{"formula": "stannite AZTS", "case": "vanadium atom occupying a Sn lattice site, site fraction 1/4", "xc": "r2SCAN meta-GGA", "net magnetic moment of the simulation cell (spin only) [μB]": 1, "maximum local spin moment [μB]": 1.079}
{"formula": "Sc2FePt", "sg": "Fm-3m, No. 225", "case": "point defect V_Fe^×, supercell size: 32 atoms", "xc": "HSE06 hybrid DFT", "remark": "doubtful", "net magnetic moment of the simulation cell (spin only) [μB]": 3.095}